{"formula": "bare (100) face of TiN", "case": "reaction Ru(tmm)(CO)3 → Ru(tmm)(CO)2* + CO* (Ru(tmm)(CO)3 = tricarbonyl(trimethylenemethane)ruthenium) at a full inhibitor layer of butyltrihydroxysilane (bound by Si(nBu)(OH)3 → SiC4H11O3* + ½ H2; 5.6 per nm²), 1.78 nm² cell, gas at 10 Pa", "xc": "transition-state theory on rev-vdW-DF2//r2SCAN+rVV10", "remark": "not checked against measurements; a surface atom is drawn up, over an unknown barrier; from a constrained structure, not a true saddle; its electronic state is in doubt; the final products' energy is unknown; with estimated vibrations", "log10 of the net rate per site in s⁻¹, ignoring competing reactions (150 °C)": -121.5, "log10 of the net rate per site in s⁻¹, ignoring competing reactions (250 °C)": -98.7, "log10 of the net rate per site in s⁻¹, ignoring competing reactions (350 °C)": -83.2}
{"formula": "amorphous Si3N4 with 4.3 NH2 and 4.3 NH per nm²", "case": "reaction W(CO)6 → W(CO)5* + CO, 1.16 nm² cell, gas at 10 Pa", "xc": "transition-state theory on rev-vdW-DF2//r2SCAN+rVV10", "remark": "this method missed its lab check on sticking probabilities; its edge-sharing tetrahedra may be unusually reactive; one patch of a glass that a learned potential made; the slab has a lower form; with estimated vibrations", "log10 of the net rate per site in s⁻¹, ignoring competing reactions (150 °C)": -11.1, "log10 of the net rate per site in s⁻¹, ignoring competing reactions (250 °C)": -9.1, "log10 of the net rate per site in s⁻¹, ignoring competing reactions (350 °C)": -7.7, "log10 of the net rate per site in s⁻¹, ignoring competing reactions (450 °C)": -6.7}
{"formula": "Cu (111), bare", "case": "reaction TiBr4 → TiBr3* + Br*, 0.88 nm² cell, gas at 10 Pa", "xc": "transition-state theory on r2SCAN+rVV10", "remark": "this method missed its lab check on sticking probabilities; a lower path may exist; a structure isn't fully relaxed; the product can fall back, so it assumes a further step that takes 1 s", "log10 of the net rate per site in s⁻¹, ignoring competing reactions (150 °C)": 0.7, "log10 of the net rate per site in s⁻¹, ignoring competing reactions (250 °C)": 0.7, "log10 of the net rate per site in s⁻¹, ignoring competing reactions (350 °C)": 0.7, "log10 of the net rate per site in s⁻¹, ignoring competing reactions (450 °C)": 0.4}
{"formula": "W (110), bare", "case": "reaction HfCp(NMe2)3 → C11H22HfN3* + H* (by C-H scission; HfCp(NMe2)3 = (cyclopentadienyl)tris(dimethylamido)hafnium) at a full inhibitor layer of 3-hexyne (bound by hexyne → C6H9* + ½ H2; 3.4 per nm²), less one molecule per cell,, 1.48 nm² cell, gas at 10 Pa", "xc": "transition-state theory on optB88-vdW//r2SCAN+rVV10", "remark": "not checked against measurements; assumes that the H is carried off; with estimated vibrations", "log10 of the net rate per site in s⁻¹, ignoring competing reactions (150 °C)": -6.2, "log10 of the net rate per site in s⁻¹, ignoring competing reactions (250 °C)": -6.4, "log10 of the net rate per site in s⁻¹, ignoring competing reactions (350 °C)": -6.5}
{"formula": "methylated amorphous SiO2 (a model of SiOCH), with 2.8 Si-CH3 and 1.4 OH per nm²", "case": "reaction imidazole → N2C3H3* + H* (by N-H scission, opening one of the surface's Si-O bonds), 1.45 nm² cell, gas at 10 Pa", "xc": "transition-state theory on ωB97M-V//r2SCAN+rVV10", "remark": "r2SCAN+rVV10 missed its lab check on sticking probabilities; a lower path may exist; one patch of a glass that a learned potential made; the product can fall back, so it assumes a further step that takes 1 s; the slab may have a lower form; with estimated vibrations", "log10 of the net rate per site in s⁻¹, ignoring competing reactions (150 °C)": -23.4, "log10 of the net rate per site in s⁻¹, ignoring competing reactions (250 °C)": -21.5, "log10 of the net rate per site in s⁻¹, ignoring competing reactions (350 °C)": -20.2, "log10 of the net rate per site in s⁻¹, ignoring competing reactions (450 °C)": -19.3}
{"formula": "Ru (0001), bare", "case": "reaction AlCl3 → AlCl2* + Cl* at a full inhibitor layer of (dimethylamino)trimethylsilane (bound by SiMe3(NMe2) → SiC5H14N* + ½ H2; 1.9 per nm²), 1.57 nm² cell, gas at 10 Pa", "xc": "transition-state theory on optB88-vdW//r2SCAN+rVV10", "remark": "not checked against measurements; from a constrained structure, not a true saddle; the inhibitors move aside, over an unknown barrier; the top may be a constrained point on the way into the layer; with estimated vibrations", "log10 of the net rate per site in s⁻¹, ignoring competing reactions (150 °C)": -4.9, "log10 of the net rate per site in s⁻¹, ignoring competing reactions (250 °C)": -1.4, "log10 of the net rate per site in s⁻¹, ignoring competing reactions (350 °C)": -0.2}
{"formula": "a-HfO2 slab with 6.7 surface OH per nm²", "case": "reaction [C2H3O2]* + Ru(EtCp)2 → EtCp* + [C2H3O2]Ru(EtCp)* (Ru(EtCp)2 = bis(ethylcyclopentadienyl)ruthenium) at a full inhibitor layer of acetic acid (bound by AcOH + OH* → C2H3O2* + H2O; 6.7 per nm²), less one molecule per cell,, 1.19 nm² cell, gas at 10 Pa", "xc": "transition-state theory on optB88-vdW//r2SCAN+rVV10", "remark": "not checked against measurements; from a constrained structure, not a true saddle; one patch of a glass that a learned potential made; the final products' energy is unknown; with estimated vibrations", "log10 of the net rate per site in s⁻¹, ignoring competing reactions (150 °C)": -44.6, "log10 of the net rate per site in s⁻¹, ignoring competing reactions (250 °C)": -36.4, "log10 of the net rate per site in s⁻¹, ignoring competing reactions (350 °C)": -30.9}
{"formula": "Si(110), with one H on each top Si atom", "case": "reaction Si-H* + SiMe3(NMe2) → Si-SiMe3* + HNMe2 (SiMe3(NMe2) = (dimethylamino)trimethylsilane), 1.25 nm² cell, gas at 10 Pa", "xc": "transition-state theory on ωB97M-V//r2SCAN+rVV10", "remark": "r2SCAN+rVV10 missed its lab check on sticking probabilities; a higher saddle may lie on the way; the saddle covers only part of the step", "log10 of the net rate per site in s⁻¹, ignoring competing reactions (150 °C)": -20.1, "log10 of the net rate per site in s⁻¹, ignoring competing reactions (250 °C)": -16.8, "log10 of the net rate per site in s⁻¹, ignoring competing reactions (350 °C)": -14.5, "log10 of the net rate per site in s⁻¹, ignoring competing reactions (450 °C)": -12.8}
{"formula": "amorphous Al2O3 with 7.2 OH per nm²", "case": "reaction Mo(CO)6 → Mo(CO)5* + CO at a full inhibitor layer of iodoethane (bound by EtI + H* → C2H5* + HI; 4.5 per nm²), less one molecule per cell,, 1.11 nm² cell, gas at 10 Pa", "xc": "transition-state theory on r2SCAN+rVV10", "remark": "not checked against measurements; an unconfirmed saddle; one patch of a glass that a learned potential made; the separated products may be too high; the slab has a lower form; with estimated vibrations", "log10 of the net rate per site in s⁻¹, ignoring competing reactions (150 °C)": -10.2, "log10 of the net rate per site in s⁻¹, ignoring competing reactions (250 °C)": -8.3, "log10 of the net rate per site in s⁻¹, ignoring competing reactions (350 °C)": -7.0}
{"formula": "Mo (110), bare", "case": "reaction MoCl5 → MoCl4* + Cl* at a full inhibitor layer of butyl(dimethylamino)dimethylsilane (bound by SiMe2(nBu)(NMe2) → SiC8H20N* + ½ H2; 2.0 per nm²), 1.54 nm² cell, gas at 10 Pa", "xc": "transition-state theory on optB88-vdW//r2SCAN+rVV10", "remark": "not checked against measurements; an upper limit; other bonds change too; the adsorbed precursor is ionized, so this holds only at about one per cell; the inhibitors move aside, over an unknown barrier; with estimated vibrations", "log10 of the net rate per site in s⁻¹, ignoring competing reactions (250 °C)": 4.1, "log10 of the net rate per site in s⁻¹, ignoring competing reactions (400 °C)": 4.1, "log10 of the net rate per site in s⁻¹, ignoring competing reactions (550 °C)": 4.0}